Relaxed structures from a DFT study of an ordered monolayer of the amine C10H6F17N (R-NH2 → RNH2*, R = 1H,1H,2H,2H-perfluorodecyl) on bare monoclinic ZrO2(001)

They can include metastable forms, forms that only their symmetry keeps from distorting, and reference structures, such as a clean host or a free molecule. Many lattices were held, and may come from another functional. Learned potentials proposed many of the starting structures, and made any amorphous part.

A slab (10 C, 17 F, 6 H, 1 N, 32 O and 16 Zr atoms), relaxed in rev-vdW-DF2 with the first 12 atoms held:
82
Lattice="5.1277 0 0 0 10.4642 0 0 0 42" pbc="T T F"
O 4.068 3.734 1
O 4.068 8.966 1
O 1.314 1.067 1.239
O 1.314 6.299 1.239
Zr 2.827 5.001 1.897
Zr 2.827 10.233 1.897
Zr 0.121 2.426 2.085
Zr 0.121 7.658 2.085
O 1.55 3.726 2.686
O 1.55 8.959 2.686
O 3.697 1.302 2.989
O 3.697 6.534 2.989
O 3.964 3.983 3.616
O 3.968 9.217 3.609
O 0.927 1.584 3.991
O 0.934 6.809 3.982
Zr 2.503 2.828 4.517
Zr 2.505 8.061 4.508
Zr 4.812 0.225 4.833
Zr 4.818 5.455 4.83
O 1.259 9.43 5.329
O 1.247 4.178 5.352
O 3.253 1.31 5.774
O 3.269 6.548 5.764
O 3.648 9.12 6.244
O 3.627 3.874 6.268
O 0.503 1.013 6.706
O 0.527 6.25 6.672
Zr 2.09 4.979 7.195
Zr 2.103 10.227 7.177
Zr 4.372 2.368 7.549
Zr 4.406 7.617 7.501
O 0.822 3.634 8.035
O 0.912 8.81 7.979
O 2.879 1.228 8.445
O 2.923 6.475 8.423
O 3.201 3.928 9.006
O 3.297 9.135 8.994
O 0.218 6.726 9.334
O 0.141 1.525 9.416
Zr 1.623 2.811 9.925
Zr 1.712 8 9.866
Zr 4.081 5.447 10.135
Zr 4.016 0.186 10.209
O 0.639 9.432 10.709
O 0.444 4.196 10.816
O 2.776 1.594 11.046
O 2.894 6.773 11.08
H 3.434 8.603 12.247
N 3.487 9.633 12.323
H 0.328 1.188 12.418
H 2.546 9.979 12.553
H 3.888 1.612 13.153
C 4.801 1.015 13.295
H 0.204 9.364 13.287
C 4.44 9.995 13.413
F 1.726 3.31 13.549
F 4.683 3.681 13.857
C 0.672 3.102 14.398
H 3.996 9.783 14.399
C 0.422 1.552 14.491
F 1.66 0.929 14.611
F 0.584 5.979 14.761
F 2.683 5.313 15.06
C 1.435 5.319 15.608
F 4.864 1.291 15.657
C 0.956 3.823 15.758
F 2.873 7.804 15.911
F 0.742 8.288 16.267
F 1.927 3.133 16.43
F 4.933 3.797 16.49
C 1.835 7.651 16.787
C 1.492 6.125 16.955
F 2.846 10.39 17.057
F 0.28 6.055 17.573
F 2.437 5.55 17.756
F 0.878 10.331 18.045
C 2.232 8.345 18.14
C 2.158 9.906 18.115
F 3.515 8 18.442
F 1.41 7.913 19.14
F 2.711 10.386 19.25

A slab (10 C, 17 F, 6 H, 1 N, 32 O and 16 Zr atoms), relaxed in rev-vdW-DF2 with the first 12 atoms held:
82
Lattice="-5.1277 5.2321 0 -5.1277 -5.2321 0 0 0 42" pbc="T T F"
O -6.187 -1.498 1
O -6.187 3.734 1
O -8.942 1.067 1.239
O -3.814 1.067 1.239
Zr -7.429 -0.231 1.897
Zr -2.301 -0.231 1.897
Zr -5.007 -2.806 2.085
Zr -5.007 2.426 2.085
O -8.705 -1.506 2.686
O -3.577 -1.506 2.686
O -6.558 1.302 2.989
O -1.431 1.302 2.989
O -6.288 -1.247 3.609
O -6.291 3.986 3.616
O -4.197 -3.648 3.985
O -4.198 1.582 3.989
Zr -7.751 -2.4 4.512
Zr -2.628 -2.398 4.515
Zr -5.444 0.225 4.831
Zr -0.313 0.228 4.832
O -9 -1.036 5.336
O -3.88 -1.044 5.348
O -6.997 1.318 5.772
O -1.868 1.314 5.765
O -6.615 -1.349 6.246
O -1.495 -1.343 6.262
O -4.609 -4.207 6.689
O -4.622 1.018 6.691
Zr -8.154 -0.242 7.184
Zr -3.032 -0.231 7.19
Zr -5.863 -2.85 7.526
Zr -5.872 2.385 7.52
O -4.27 -1.6 8.035
O -4.27 3.611 7.985
O -7.366 1.256 8.445
O -2.229 1.25 8.416
O -7.009 -1.285 8.962
O -1.903 -1.304 9.028
O -4.952 -3.704 9.385
O -4.96 1.528 9.371
Zr -3.523 -2.396 9.924
Zr -3.429 2.796 9.869
Zr -6.247 0.266 10.148
Zr -1.065 0.176 10.205
O -4.484 4.242 10.734
O -4.708 -1.014 10.802
O -2.257 1.607 11.011
O -7.433 1.605 11.094
H -1.878 -1.881 12.196
N -1.583 -0.897 12.338
H -5.75 4.243 12.7
H -3.384 0.08 12.788
H -6.384 -3.694 12.982
C -2.465 -0.207 13.318
F -6.555 -1.358 13.576
F -3.708 2.385 13.705
C -1.726 1.027 13.836
H -2.734 -0.88 14.148
C -2.623 2.048 14.497
H -0.945 0.748 14.561
F -8.677 -0.209 14.675
C -6.97 -1.861 14.785
F -5.93 0.788 15.051
F -3.134 -3.004 15.501
F -5.855 -2.179 15.518
C -7.74 -0.721 15.533
F -3.143 1.56 15.681
F -6.023 3.45 15.926
C -6.792 0.425 16.049
C -7.53 1.717 16.538
F -8.382 -1.232 16.623
C -6.567 2.862 17.037
F -6.082 -0.082 17.098
F -0.862 0.605 17.106
F -3.275 -0.855 17.2
F -8.379 1.369 17.548
F -5.561 2.347 17.795
C -2.17 -1.273 17.883
C -1.304 -0.014 18.223
F -2.068 0.855 18.92
F -5.368 4.867 18.977
F -2.557 -1.812 19.074

A slab (32 O and 16 Zr atoms), relaxed in rev-vdW-DF2 with the first 12 atoms held:
48
Lattice="-5.1277 5.2321 0 -5.1277 -5.2321 0 0 0 42" pbc="T T F"
O -6.187 -1.499 1
O -6.187 3.734 1
O -8.942 1.067 1.239
O -3.814 1.067 1.239
Zr -7.429 -0.231 1.897
Zr -2.301 -0.231 1.897
Zr -5.007 -2.806 2.085
Zr -5.007 2.426 2.085
O -8.705 -1.506 2.686
O -3.577 -1.506 2.686
O -6.558 1.302 2.989
O -1.431 1.302 2.989
O -6.294 -1.248 3.619
O -6.294 3.984 3.619
O -4.19 -3.66 3.976
O -4.19 1.572 3.976
Zr -7.759 -2.4 4.517
Zr -2.632 -2.401 4.517
Zr -5.441 0.23 4.828
Zr -0.314 0.229 4.828
O -9.021 -1.059 5.364
O -3.894 -1.059 5.363
O -6.983 1.324 5.76
O -1.855 1.324 5.76
O -6.628 -1.335 6.271
O -1.501 -1.335 6.271
O -4.59 -4.184 6.667
O -4.59 1.048 6.667
Zr -8.169 -0.239 7.203
Zr -3.042 -0.239 7.203
Zr -5.852 -2.842 7.514
Zr -5.852 2.39 7.515
O -4.289 -1.584 8.06
O -4.29 3.65 8.06
O -7.319 1.239 8.417
O -2.191 1.237 8.417
O -7.043 -1.317 9.029
O -1.915 -1.318 9.031
O -4.904 -3.741 9.338
O -4.905 1.492 9.338
Zr -3.469 -2.443 9.947
Zr -3.471 2.791 9.947
Zr -6.176 0.212 10.139
Zr -1.05 0.214 10.14
O -4.668 -1.082 10.808
O -4.669 4.151 10.809
O -7.423 1.483 11.046
O -2.295 1.487 11.045

A slab (10 C, 17 F, 6 H, 1 N, 32 O and 16 Zr atoms), relaxed in rev-vdW-DF2 with the first 12 atoms held:
82
Lattice="-5.1277 5.2321 0 -5.1277 -5.2321 0 0 0 42" pbc="T T F"
O -6.187 -1.498 1
O -6.187 3.734 1
O -8.942 1.067 1.239
O -3.814 1.067 1.239
Zr -7.429 -0.231 1.897
Zr -2.301 -0.231 1.897
Zr -5.007 -2.806 2.085
Zr -5.007 2.426 2.085
O -8.705 -1.506 2.686
O -3.577 -1.506 2.686
O -6.558 1.302 2.989
O -1.431 1.302 2.989
O -6.287 -1.247 3.607
O -6.29 3.986 3.613
O -4.201 -3.646 3.988
O -4.2 1.584 3.991
Zr -7.749 -2.402 4.51
Zr -2.626 -2.399 4.513
Zr -5.443 0.223 4.831
Zr -0.314 0.227 4.832
O -8.998 -1.035 5.331
O -3.872 -1.037 5.339
O -6.999 1.317 5.772
O -1.873 1.312 5.772
O -6.614 -1.354 6.241
O -1.492 -1.345 6.257
O -4.617 -4.218 6.69
O -4.627 1.007 6.698
Zr -8.154 -0.245 7.176
Zr -3.032 -0.239 7.19
Zr -5.871 -2.859 7.527
Zr -5.871 2.388 7.519
O -4.256 -1.633 8.004
O -4.262 3.603 7.976
O -2.242 1.245 8.436
O -7.37 1.256 8.442
O -7.009 -1.288 8.953
O -1.896 -1.302 9.021
O -4.966 -3.713 9.385
O -4.968 1.54 9.375
Zr -3.502 -2.425 9.901
Zr -3.436 2.805 9.87
Zr -6.248 0.26 10.137
Zr -1.1 0.199 10.217
O -4.679 -1.018 10.74
O -4.496 4.247 10.732
O -2.274 1.63 11.046
O -7.434 1.586 11.082
H -2.022 -1.791 12.386
N -1.55 -0.872 12.376
H -3.929 -0.063 12.446
H -5.682 4.127 12.51
F -6.279 -0.645 13.194
C -3.534 0.259 13.423
H -1.487 0.947 13.409
C -2.021 -0.008 13.494
H -3.74 1.335 13.534
C -5.839 -0.275 14.444
F -4.052 -1.83 14.472
C -4.292 -0.461 14.51
H -1.75 -0.459 14.46
F -8.642 -0.039 14.646
F -6.11 1.058 14.605
F -6.884 -2.355 14.985
C -6.673 -1.099 15.492
F -4.482 2.987 15.557
C -8.066 -0.456 15.816
F -3.88 -0.009 15.753
F -1.864 -1.886 16.464
F -0.409 0.319 16.545
C -3.928 3.784 16.522
F -7.87 0.62 16.629
F -5.979 -1.214 16.657
C -5.085 4.503 17.302
F -3.237 3.001 17.396
C -6.296 3.561 17.615
F -5.827 2.364 18.076
F -2.473 0.184 18.402
F -9.719 -0.243 18.476
F -3.303 -1.838 18.65
C -2.169 -1.104 18.678
F -1.638 -1.176 19.917

A slab (10 C, 17 F, 6 H, 1 N, 32 O and 16 Zr atoms), relaxed in rev-vdW-DF2 with the first 12 atoms held:
82
Lattice="-5.1277 5.2321 0 -5.1277 -5.2321 0 0 0 42" pbc="T T F"
O -6.187 -1.498 1
O -6.187 3.734 1
O -8.942 1.067 1.239
O -3.814 1.067 1.239
Zr -7.429 -0.231 1.897
Zr -2.301 -0.231 1.897
Zr -5.007 -2.806 2.085
Zr -5.007 2.426 2.085
O -8.705 -1.506 2.686
O -3.577 -1.506 2.686
O -6.558 1.302 2.989
O -1.431 1.302 2.989
O -6.288 -1.248 3.609
O -6.292 3.988 3.615
O -4.201 -3.645 3.986
O -4.199 1.584 3.99
Zr -7.753 -2.397 4.514
Zr -2.628 -2.398 4.513
Zr -5.441 0.222 4.831
Zr -0.319 0.233 4.833
O -8.998 -1.025 5.329
O -3.879 -1.045 5.349
O -6.995 1.321 5.768
O -1.874 1.318 5.774
O -6.615 -1.346 6.247
O -1.495 -1.339 6.259
O -4.612 -4.201 6.689
O -4.624 1.011 6.691
Zr -8.153 -0.231 7.176
Zr -3.038 -0.239 7.197
Zr -5.87 -2.851 7.533
Zr -5.869 2.389 7.512
O -4.273 -1.611 8.036
O -4.259 3.609 7.965
O -2.239 1.247 8.436
O -7.363 1.264 8.436
O -7.009 -1.28 8.965
O -1.902 -1.305 9.022
O -4.968 -3.707 9.389
O -4.947 1.525 9.357
Zr -3.472 -2.463 9.91
Zr -3.461 2.833 9.87
Zr -6.184 0.221 10.144
Zr -1.124 0.216 10.208
O -4.582 4.252 10.705
O -4.623 -1.045 10.809
O -2.277 1.7 11.036
O -7.422 1.508 11.07
H -2.806 -1.003 12.325
N -1.865 -0.586 12.4
H -5.812 2.943 12.713
H -9.572 -0.149 12.753
H -2.052 0.343 12.808
C -6.119 3.831 13.281
F -6.933 -0.623 13.355
F -3.527 2.723 13.683
C -4.904 4.674 13.669
H -6.665 3.494 14.178
H -5.195 -4.954 14.327
C -3.836 3.878 14.376
C -7.627 -0.551 14.54
F -4.518 -1.348 14.719
F -7.924 0.764 14.785
F -5.208 0.735 15.07
C -5.209 -0.53 15.576
F -4.259 3.476 15.634
F -6.65 -2.416 15.656
C -6.689 -1.051 15.682
F -2.58 0.353 15.76
F -2.419 -1.687 16.611
C -2.903 -0.43 16.835
F -7.216 -0.643 16.875
F -5.22 -4.701 17.047
C -4.469 -0.512 16.959
F -4.777 -1.655 17.64
F -4.919 0.564 17.666
C -2.211 0.164 18.108
C -0.657 0.001 18.16
F -2.478 1.499 18.172
F -5.429 3.938 18.266
F -5.318 -4.563 19.238
F -2.729 -0.453 19.212
